Calculated properties

Calculations on chalcopyrite zinc tin arsenide [#122] with mBJ yield a calculated mBJ band gap indirectness (E_dir − Eg) of 0.00 eV.

Calculations on Ga7As5Se2I2 [#44] with mBJ yield a calculated mBJ band gap indirectness (E_dir − Eg) of 0.00 eV.

With mBJ, we obtain for LuAgSe2 [#164] a calculated mBJ band gap indirectness (E_dir − Eg) of 0.37 eV.

With mBJ, we obtain for BGGS (BaGa2GeS6) [#1] a calculated mBJ band gap indirectness (E_dir − Eg) of 0.05 eV.

Calculations on SrTiN2 [#129] with mBJ yield a calculated mBJ band gap indirectness (E_dir − Eg) of 0.00 eV.

Calculations on NiGeS [#29] with mBJ yield a calculated mBJ band gap indirectness (E_dir − Eg) of 0.15 eV.

With mBJ, we obtain for wolframite-type gallium niobate a calculated mBJ band gap indirectness (E_dir − Eg) of 0.05 eV.